{"compound": "CsCaAt₃", "space_group": "#63", "method": "PBEsol", "⟨ε_∞⟩": 4.272, "long-wavelength refractive index n_∞ averaged over polarisation directions": 2.067}
{"compound": "Ba₃WO₆", "space_group": "#148", "method": "PBEsol", "⟨ε_∞⟩": 4.191, "long-wavelength refractive index n_∞ averaged over polarisation directions": 2.047, "Δn (n_e − n_o)": -0.050}
{"compound": "ZnCdHgS₃", "space_group": "#9", "method": "PBEsol", "remark": "doubtful", "⟨ε_∞⟩": 7.365, "long-wavelength refractive index n_∞ averaged over polarisation directions": 2.714}
{"compound": "BiSbSe₃", "space_group": "#31", "method": "SG4", "remark": "doubtful", "⟨ε_∞⟩": 18.72, "long-wavelength refractive index n_∞ averaged over polarisation directions": 4.327}
{"compound": "ordered Na₀.₇₅Li₀.₂₅H₃Si₂O₆", "space_group": "#1", "method": "r2SCAN", "⟨ε_∞⟩": 2.303, "long-wavelength refractive index n_∞ averaged over polarisation directions": 1.518}
{"compound": "K₂HfH₆", "space_group": "#189", "method": "PBEsol", "⟨ε_∞⟩": 3.845, "long-wavelength refractive index n_∞ averaged over polarisation directions": 1.961, "Δn (n_e − n_o)": 0.181}
{"compound": "NaAg₃ZrSeS₃", "space_group": "#160", "method": "PBEsol", "⟨ε_∞⟩": 5.586, "long-wavelength refractive index n_∞ averaged over polarisation directions": 2.363}
{"compound": "B₂AsP", "space_group": "#115", "method": "PBEsol", "remark": "doubtful", "⟨ε_∞⟩": 9.686, "long-wavelength refractive index n_∞ averaged over polarisation directions": 3.112}
{"compound": "NaBaSrO₆At", "space_group": "#216", "method": "PBEsol", "remark": "doubtful", "⟨ε_∞⟩": 3.923, "long-wavelength refractive index n_∞ averaged over polarisation directions": 1.981}
{"compound": "Al₆P₅As", "space_group": "#5", "method": "PBEsol", "⟨ε_∞⟩": 8.502, "long-wavelength refractive index n_∞ averaged over polarisation directions": 2.916}
{"compound": "Ga2Al3N5", "space_group": "Imm2", "method": "PBEsol", "⟨ε_∞⟩": 5.060, "long-wavelength refractive index n_∞ averaged over polarisation directions": 2.249}
{"compound": "YSc₃Al₄N₈", "space_group": "#8", "method": "LDA", "remark": "doubtful", "⟨ε_∞⟩": 8.162, "long-wavelength refractive index n_∞ averaged over polarisation directions": 2.857}
{"compound": "ordered Na₀.₂₅Li₀.₇₅H₃Si₂O₆", "space_group": "#1", "method": "PBEsol", "remark": "doubtful: the cell isn't fully relaxed", "⟨ε_∞⟩": 2.470, "long-wavelength refractive index n_∞ averaged over polarisation directions": 1.572}
{"compound": "CdHgMg4S4Se2", "space_group": "Pm", "method": "AK13", "⟨ε_∞⟩": 4.198, "long-wavelength refractive index n_∞ averaged over polarisation directions": 2.049}
{"compound": "ordered BaAgCuSe₁.₅S₀.₅", "space_group": "#8", "method": "PBEsol", "remark": "doubtful", "⟨ε_∞⟩": 9.036, "long-wavelength refractive index n_∞ averaged over polarisation directions": 3.006}
{"compound": "CsRbSnBr₆", "space_group": "#216", "method": "PBEsol", "remark": "doubtful", "⟨ε_∞⟩": 3.647, "long-wavelength refractive index n_∞ averaged over polarisation directions": 1.910}
{"compound": "CsKSiF2Br2Cl2", "space_group": "F222", "method": "PBEsol", "⟨ε_∞⟩": 2.640, "long-wavelength refractive index n_∞ averaged over polarisation directions": 1.625}
{"compound": "Rb3NbS2Te2", "space_group": "Fmm2", "method": "PBEsol", "⟨ε_∞⟩": 4.470, "long-wavelength refractive index n_∞ averaged over polarisation directions": 2.114}
{"compound": "RbCdInI₅Br", "space_group": "#1", "method": "PBEsol", "⟨ε_∞⟩": 4.024, "long-wavelength refractive index n_∞ averaged over polarisation directions": 2.006}
{"compound": "AgC₂O₂", "space_group": "#14", "method": "PBEsol", "⟨ε_∞⟩": 4.633, "long-wavelength refractive index n_∞ averaged over polarisation directions": 2.153}
{"compound": "BaSrMgS2I2", "space_group": "I4mm", "method": "N12", "⟨ε_∞⟩": 4.690, "long-wavelength refractive index n_∞ averaged over polarisation directions": 2.166, "Δn (n_e − n_o)": 0.025}
{"compound": "ordered Ca₂Mg₀.₅Cd₀.₅PAs", "space_group": "#8", "method": "PBEsol", "⟨ε_∞⟩": 9.559, "long-wavelength refractive index n_∞ averaged over polarisation directions": 3.092}
{"compound": "LaSc₂AlO₆", "space_group": "#146", "method": "PBEsol", "⟨ε_∞⟩": 4.747, "long-wavelength refractive index n_∞ averaged over polarisation directions": 2.179, "Δn (n_e − n_o)": -0.129}
{"compound": "ordered Mo₀.₅W₀.₅O₃", "space_group": "#1", "method": "PBEsol", "⟨ε_∞⟩": 6.206, "long-wavelength refractive index n_∞ averaged over polarisation directions": 2.491}
{"compound": "Sr₄Po₃S", "space_group": "#221", "method": "r2SCAN", "⟨ε_∞⟩": 5.641, "long-wavelength refractive index n_∞ averaged over polarisation directions": 2.375, "Δn (n_e − n_o)": 0.000}
{"compound": "ordered Na₀.₅Li₀.₅HSe", "space_group": "#34", "method": "PBEsol", "⟨ε_∞⟩": 3.203, "long-wavelength refractive index n_∞ averaged over polarisation directions": 1.790}
{"compound": "ordered Cd₀.₂Zn₀.₈Se₀.₈Te₀.₂", "space_group": "#119", "method": "PBEsol", "remark": "doubtful", "⟨ε_∞⟩": 8.214, "long-wavelength refractive index n_∞ averaged over polarisation directions": 2.866}
{"compound": "K₂SiF₂Br₂Cl₂", "space_group": "#69", "method": "PBEsol", "⟨ε_∞⟩": 2.668, "long-wavelength refractive index n_∞ averaged over polarisation directions": 1.633}
{"compound": "ordered ScTa₀.₅Nb₀.₅O₄", "space_group": "#71", "method": "PBEsol", "⟨ε_∞⟩": 5.590, "long-wavelength refractive index n_∞ averaged over polarisation directions": 2.364}
{"compound": "ordered Na₀.₂₅Li₀.₇₅HSe", "space_group": "#3", "method": "PBEsol", "⟨ε_∞⟩": 3.538, "long-wavelength refractive index n_∞ averaged over polarisation directions": 1.881}
{"compound": "Ag₃ScAl₂O₆", "space_group": "#12", "method": "PBEsol+D3(BJ)", "⟨ε_∞⟩": 6.233, "long-wavelength refractive index n_∞ averaged over polarisation directions": 2.497}
{"compound": "Mg₄PbSe₅", "space_group": "#44", "method": "PBEsol", "⟨ε_∞⟩": 5.607, "long-wavelength refractive index n_∞ averaged over polarisation directions": 2.368}